DFT results

Q: What does MACE-MPA-0 (machine-learned potential) give for Ag1 Al1 Cu1(0 1 0) surface (space group P2$_{1}$/m, #11) (thickness t = 4.4 Å)?
A: The surface energy is 0.79 J m-2.